First-principles data

At the vdW-DF2 level, cubic barium zirconium oxide (remark: the highest polar mode's) shows a TO phonon frequency at Γ of 466 cm⁻¹.
At the PET-MAD, harmonic, on a structure that the potential relaxed and DFT didn't level, cubic diamond (carbon) shows a TO phonon frequency at Γ of 1262 cm⁻¹ and an ω$_{LO}$(Γ) of 1262 cm⁻¹. As measured, it has a zone-centre TO phonon of 1332 cm⁻¹ (diamond, first-order Raman shift) and a zone-centre LO phonon of 1332 cm⁻¹ (diamond).
According to BLYP, Rb$_{2}$ZrF$_{6}$ (rubidium hexafluorozirconate) (space group P-3m1) (remark: the highest polar mode's) has a TO phonon frequency at Γ of 468 cm⁻¹.
At the r2SCAN0 level, zinc-blende mercury(II) selenide shows a TO phonon frequency at Γ of 118 cm⁻¹. Measurements on it find a zone-centre TO phonon of 130 cm⁻¹.
At the HSE06 level, CuBa$_{2}$TeO$_{6}$ (space group C2/m) (remark: the highest polar mode's) shows a TO phonon frequency at Γ of 731 cm⁻¹.
According to r2SCAN0, rock-salt RbI (space group Fm-3m) has a TO phonon frequency at Γ of 74.9 cm⁻¹. Experimentally, RbI (Fm-3m) has a zone-centre TO phonon of 75 cm⁻¹ (infrared reflectivity oscillator fit).
According to revPBE+D3, cubic potassium metatantalate (remark: the highest polar mode's) has a TO phonon frequency at Γ of 186 cm⁻¹.
At the rev-vdW-DF2 level, rock-salt NaBr (space group Fm-3m) shows a TO phonon frequency at Γ of 139 cm⁻¹. In experiments on it, the zone-centre TO phonon is 133 cm⁻¹ (rock-salt).
According to rVV10, zinc-blende indium monoarsenide (space group F-43m) has a TO phonon frequency at Γ of 198 cm⁻¹. In experiments on InAs (F-43m), the zone-centre TO phonon is 218.9 cm⁻¹ (zincblende, 4.2 K, infrared reflection or Raman).
According to r2SCAN, cubic cadmium(II) telluride has a TO phonon frequency at Γ of 136 cm⁻¹. In the lab, it shows a zone-centre TO phonon of 144.7 cm⁻¹.
At the BLYP level, rock-salt potassium iodide shows a TO phonon frequency at Γ of 77.5 cm⁻¹. Experimentally, it has a zone-centre TO phonon of 101 cm⁻¹ (table mostly at 300 K).
According to PBE, LiF (lithium fluoride) (space group Fm-3m) has a TO phonon frequency at Γ of 266 cm⁻¹. Experiment gives it a zone-centre TO phonon of 307 cm⁻¹ (cubic).
According to PET-OMat, harmonic, on a structure that the potential relaxed and DFT didn't, rock-salt baria (space group Fm-3m) has a TO phonon frequency at Γ of 95.8 cm⁻¹. In experiments on BaO (Fm-3m), the zone-centre TO phonon is 146 cm⁻¹.
According to BLYP, double perovskite Ba2MgWO6 (space group Fm-3m) (remark: the highest polar mode's) has a TO phonon frequency at Γ of 549 cm⁻¹.
According to revPBE+D3, rock-salt RbBr (space group Fm-3m) has a TO phonon frequency at Γ of 83.7 cm⁻¹. Experiment gives RbBr (Fm-3m) a zone-centre TO phonon of 90 cm⁻¹ (far-infrared spectroscopy).
According to vdW-DF3-opt2, rock-salt YbS (space group Fm-3m) has a TO phonon frequency at Γ of 233 cm⁻¹. Experiment gives it a zone-centre TO phonon of 203 cm⁻¹ (77 K, IR).
At the revPBE+D3 level, frankdicksonite (barium difluoride) shows a TO phonon frequency at Γ of 163 cm⁻¹. In the lab, BaF2 (Fm-3m) shows a zone-centre TO phonon of 184 cm⁻¹ (fluorite, F1u mode, infrared).
At the LDA level, 2H-stannic sulfide (remark: the highest polar mode's) shows a TO phonon frequency at Γ of 336 cm⁻¹.
At the PBE0 level, pyrochlore yttrium dititanate (remark: the highest polar mode's) shows a TO phonon frequency at Γ of 555 cm⁻¹.
According to B3LYP, rock-salt manganous oxide has a TO phonon frequency at Γ of 220 cm⁻¹. Experiment gives MnO (Fm-3m) a zone-centre TO phonon of 268 cm⁻¹ (298 K, infrared absorption).
At the r2SCAN+D3 level, NaI (sodium iodide) (space group Fm-3m) shows a TO phonon frequency at Γ of 126 cm⁻¹. Experiment gives it a zone-centre TO phonon of 117 cm⁻¹ (infrared reflectivity oscillator fit).
At the BEEF-vdW level, cubic cobaltous oxide (space group Fm-3m) shows a TO phonon frequency at Γ of 298 cm⁻¹. As measured, CoO (Fm-3m) has a zone-centre TO phonon of 349 cm⁻¹ (infrared).
According to HSEsol, chalcopyrite copper thiogallate (remark: the highest polar mode's) has a TO phonon frequency at Γ of 376 cm⁻¹.
According to revTPSS, NiO (space group Fm-3m) has a TO phonon frequency at Γ of 389 cm⁻¹. In the lab, NiO (Fm-3m) shows a zone-centre TO phonon of 390 cm⁻¹ (rock-salt, far-IR reflectance).